Calculated properties

Within LDA, the (110) surface of Fe4PtNi [Pmmm] (8.3 Å film) is found to have a work function of 4.99 eV.
a (110)-oriented Ca₄Mg surface [#87] (t_film = 6.8 Å) was studied in HISS, where its work function equals 2.96 eV.
Within HSE06, the (110) surface of SrLa2Ag [P4mm] (8.0 Å film) is found to have a work function of 2.66 eV.
a (101̄1)-oriented Ca₄Se₃ surface [#166] (t_film = 10.6 Å) was studied in HSE06 (remark: doubtful: the cells may differ in a second way, such as a distortion that only some of them made, so their differences needn't come from the stated change), where its work function equals 3.83 eV.
The (110) surface of VNi2Ga [Fm-3m] (6.1 Å film) was studied in PBEsol, where its work function equals 4.66 eV.
Within LDA, the (010) surface of La3Bi2Te [Immm] (9.8 Å film) is found to have a work function of 3.54 eV.
A (010) film of HfSc₅Zn₆ (approximately 14 Å thick, {110} in cubic notation, with yttrium replacing the outermost scandium) was studied in PBEsol, where its work function equals 3.22 eV.
Within PBEsol, a (101)-oriented Fe₄Hf₅Ta surface [#123] (t_film = 9.2 Å) is found to have a work function of 4.01 eV.
Within BLYP, a (001) film of La₃RhSe₂ (thickness ≈ 9 Å, indices referred to the ordered cell) is found to have a work function of 2.47 eV.
The (100) surface of BaIn4Bi2 [P42/mnm] (9.1 Å film) was studied in PBEsol, where its work function equals 3.88 eV.
Within TM, a (110)-oriented Cu₄PtRh surface [#123] (t_film = 5.7 Å) is found to have a work function of 5.07 eV.
Within r2SCAN, a (001)-oriented Ir₂La₅ surface [#15] (t_film = 10.9 Å) is found to have a work function of 2.89 eV.
Within HISS, a (110)-oriented Cu₄MnSc₅ surface [#123] (t_film = 4.5 Å) is found to have a work function of 3.47 eV.
Within PBEsol, a (110) film of In2Te (about 12 Å thick, with Ag for the outermost In) (remark: doubtful) is found to have a work function of 4.37 eV.
The (110) surface of CrMn2Al [P4/mmm] (4.0 Å film) was studied in PBEsol (remark: doubtful), where its work function equals 4.76 eV.
Within HSE06, a (112̄0)-oriented Co₂Fe₃Ni surface [#156] (t_film = 3.7 Å) (remark: not the ground state; doubtful) is found to have a work function of 3.65 eV.